DFT results

| crystal | space group | system | theory | remark | result |
|---|---|---|---|---|---|
| 312 MAX phase Hf3SnC2 | - | - | PET-MAD-S 1.6 (machine-learned potential) | - | Hill shear modulus 108.9 GPa; E_VRH 260.7 GPa; elastic stiffness c11 288.6 GPa; elastic stiffness c12 68.87 GPa; elastic stiffness c13 78.90 GPa; elastic stiffness c33 261.7 GPa |
| ErPdAs | F-43m | - | PET-OMat-S (machine-learned potential) | - | Hill shear modulus 39.34 GPa; E_VRH 104.1 GPa; elastic stiffness c11 134.7 GPa; elastic stiffness c12 79.42 GPa; elastic stiffness c44 49.86 GPa; ν_VRH 0.323 |
| YCuF6 | R-3 | - | SevenNet-l3i5 (machine-learned potential) | - | Hill shear modulus 19.30 GPa; E_VRH 37.05 GPa; elastic stiffness c11 33.19 GPa; elastic stiffness c12 -17.06 GPa; elastic stiffness c13 11.92 GPa; elastic stiffness c33 56.64 GPa |
| monoclinic Ta2Mo9 | C2/m | - | EAM (force field) | - | Hill shear modulus 111.3 GPa; E_VRH 290.7 GPa; ν_VRH 0.306; longitudinal sound velocity vl (polycrystalline) 5.861 km s⁻¹; transverse elastic wave velocity in the polycrystal 3.100 km s⁻¹; θD from elastic constants 409.7 K |
| tetragonal ordered PbCdSe0.5Te1.5 | I4/mmm | - | PET-MAD-S 1.6 (machine-learned potential) | - | Hill shear modulus 23.25 GPa; E_VRH 59.30 GPa; elastic stiffness c11 102.7 GPa; elastic stiffness c12 20.52 GPa; elastic stiffness c13 16.93 GPa; elastic stiffness c33 83.55 GPa |
| LN-type zinc metastannate | - | - | rigid-ion Morse (force field) | - | Hill shear modulus 97.82 GPa; E_VRH 248.4 GPa; elastic stiffness c11 311.4 GPa; elastic stiffness c12 112.5 GPa; elastic stiffness c13 116.7 GPa; elastic stiffness c33 305.6 GPa |
| trigonal Al6NP4As | P3m1 | - | GFN1-xTB (tight binding) | - | Hill shear modulus 32.40 GPa; E_VRH 84.44 GPa; elastic stiffness c11 119.7 GPa; elastic stiffness c12 54.96 GPa; elastic stiffness c13 40.01 GPa; elastic stiffness c33 134.3 GPa |
| Ta4ReWMnCu | Pmm2 | - | PET-OMat-S (machine-learned potential) | - | Hill shear modulus 87.41 GPa; E_VRH 232.6 GPa; ν_VRH 0.330; longitudinal sound velocity vl (polycrystalline) 4.661 km s⁻¹; transverse elastic wave velocity in the polycrystal 2.345 km s⁻¹; θD from elastic constants 311.8 K |
| orthorhombic ordered AlSe0.2S0.8 | Immm | lattice parameters set to Sc5SeS4 values | PET-OMAD-S (machine-learned potential) | - | Hill shear modulus 23.86 GPa; E_VRH 63.03 GPa; ν_VRH 0.321; longitudinal sound velocity vl (polycrystalline) 5.282 km s⁻¹; transverse elastic wave velocity in the polycrystal 2.715 km s⁻¹; θD from elastic constants 348.4 K |
| orthorhombic GaIn5N3Sb3 | Pmm2 | - | SevenNet-l3i5 (machine-learned potential) | doubtful: it relaxed to a cell whose proportions differ from the given one's by over 8% | Hill shear modulus 10.05 GPa; E_VRH 28.43 GPa; ν_VRH 0.415; longitudinal sound velocity vl (polycrystalline) 3.269 km s⁻¹; transverse elastic wave velocity in the polycrystal 1.247 km s⁻¹; θD from elastic constants 149.2 K |
| tetragonal ordered Zr0.5Ti0.5GeSe | P4mm | lattice parameters set to ZrTiSi2Se2 values | GGA-PBEsol | - | Hill shear modulus 89.05 GPa; E_VRH 220.9 GPa; elastic stiffness c11 256.2 GPa; elastic stiffness c12 108.4 GPa; elastic stiffness c13 91.12 GPa; elastic stiffness c33 196.1 GPa |
| RbLiMgSe2 | I-4m2 | - | GGA-PBEsol | - | Hill shear modulus 13.72 GPa; E_VRH 34.58 GPa; elastic stiffness c11 57.77 GPa; elastic stiffness c12 8.67 GPa; elastic stiffness c13 12.13 GPa |
| scheelite-type BaWO4 | I41/a | started as I41/a | PET-OMAD-S (machine-learned potential) | - | Hill shear modulus 24.54 GPa; E_VRH 64.86 GPa; elastic stiffness c11 94.17 GPa; elastic stiffness c12 56.52 GPa; elastic stiffness c13 41.81 GPa; elastic stiffness c33 81.22 GPa |
| monoclinic Pb2BiNbO6 | C2/m | - | MACE-MPA-0 (machine-learned potential) | - | Hill shear modulus 36.76 GPa; E_VRH 99.72 GPa; ν_VRH 0.356; longitudinal sound velocity vl (polycrystalline) 4.360 km s⁻¹; transverse elastic wave velocity in the polycrystal 2.059 km s⁻¹; θD from elastic constants 276.3 K |
| trigonal InMgTiCl6 | P312 | - | SevenNet-l3i5 (machine-learned potential) | - | Hill shear modulus 7.62 GPa; E_VRH 19.89 GPa; elastic stiffness c11 37.40 GPa; elastic stiffness c12 16.48 GPa; elastic stiffness c13 10.34 GPa; elastic stiffness c33 17.83 GPa |
| YSO | Cm | - | MACE-MPA-0 (machine-learned potential) | - | Hill shear modulus 31.34 GPa; E_VRH 84.22 GPa; ν_VRH 0.344; longitudinal sound velocity vl (polycrystalline) 5.670 km s⁻¹; transverse elastic wave velocity in the polycrystal 2.767 km s⁻¹; θD from elastic constants 349.8 K |